InS (indium monosulfide), 2D sheet, ε_yy = +3.2%, other strain components zero, y in-plane and ⊥ shortest lattice vector
functional: r2SCAN
remark: doubtful
directional harmonic mean hole mass ⟨1/m_h*⟩⁻¹: 2.928 m0

ordered MoS₀.₂₅Se₁.₇₅ [Cm], P = 3 GPa
functional: PBE+D3(BJ)
directional harmonic mean hole mass ⟨1/m_h*⟩⁻¹: 0.807 m0

Cd₃In₂GeO₈ [Cm]
functional: PBE
directional harmonic mean hole mass ⟨1/m_h*⟩⁻¹: 3.709 m0

ordered WS₀.₇₅Se₁.₂₅ [P3m1], +2.25% uniaxial strain parallel to [0001]
functional: GFN1-xTB (tight binding)
remark: doubtful
directional harmonic mean hole mass ⟨1/m_h*⟩⁻¹: 1.232 m0

BaMgTe₂O₇ [Ama2], +3% uniaxial strain parallel to [100]
functional: LAK
remark: doubtful
directional harmonic mean hole mass ⟨1/m_h*⟩⁻¹: 2.168 m0

W₃MoS₂Se₆ [P3m1], -2.4% uniaxial strain parallel to [112̄0]
functional: PBE+D3(BJ)
directional harmonic mean hole mass ⟨1/m_h*⟩⁻¹: 1.126 m0
strain energy per atom: 7.658 meV/atom
axial stress under uniaxial loading (tensile positive): -5.352 GPa

ordered Hf₀.₅Zr₀.₅S₂, 2D sheet, uniaxial ε = +0.8% along the shortest lattice translation
functional: LDA
directional harmonic mean hole mass ⟨1/m_h*⟩⁻¹: 0.237 m0

ZrSiC2 [R3m]
functional: PBEsol
directional harmonic mean hole mass ⟨1/m_h*⟩⁻¹: 0.771 m0

Cs2PtC2 [P-3m1], -0.75% biaxial strain in the (10-10) plane
functional: r2SCAN
remark: doubtful
directional harmonic mean hole mass ⟨1/m_h*⟩⁻¹: 0.351 m0

Zr₃Si₃N₈ [C2]
functional: PBEsol
remark: doubtful
directional harmonic mean hole mass ⟨1/m_h*⟩⁻¹: 1.402 m0

Sr₂AlTaO₆ (strontium aluminum tantalate) [P4/mmm], under biaxial strain of +2% in the (001) plane
functional: PBEsol
remark: doubtful
directional harmonic mean hole mass ⟨1/m_h*⟩⁻¹: 1.248 m0

YIn2GaO6 [P-6m2]
functional: rVV10
remark: doubtful
directional harmonic mean hole mass ⟨1/m_h*⟩⁻¹: 2.071 m0